DFT results

We ran optB88-vdW//r2SCAN+rVV10 on GeCl4 adsorbed on amorphous SiO₂ surface with an OH density of 4.1 nm⁻² (supercell area of 1.45 nm²) (remark: not checked against measurements; one patch of a glass that a learned potential made; the reference surface relaxed to a lower form; the slab has a lower form) and found that its adsorption energy of the intact molecule, negative when bound is -0.81 eV.